baddeleyite-type hafnium oxide, point defect Ti(Hf), charge -2, spin 1, about C1 symmetry, nucleus: Hf with 7 O at 2.04 to 2.28 Å, 3.38 Å from the atom with the most spin | DD-PBE0 on HSE06 geometries | atomic spin population (Voronoi partitioning) 0.011 electrons
diamond cubic silicon, Sb(Si)–Siᵢ pair, charge 0, spin 1/2, about Cs symmetry, nucleus: Si with 4 Si at 2.32 to 2.37 Å, 5.08 Å from the atom with the most spin, mean of 2 alike | HSE06 | atomic spin population (Voronoi partitioning) 0.029 electrons | s-projected spin magnetization within the atom's PAW sphere 0.005 electrons | PAW-sphere p spin population of the atom 0.011 electrons
4H-SiC (P63mc), Mn on Si's site, 4H polytype, charge -1, spin 2, on the quasi-cubic site of Si, about Cs symmetry, nucleus: Si with 4 C at 1.83 to 1.90 Å, 3.09 Å from the atom with the most spin, mean of 2 alike, the higher in isotropic coupling's size of 2 such | HSE06 | atomic spin population (Voronoi partitioning) 0.022 electrons | s-projected spin magnetization within the atom's PAW sphere 0.004 electrons | PAW-sphere p spin population of the atom 0.004 electrons | atomic d spin population ρd (PAW sphere) 0.004 electrons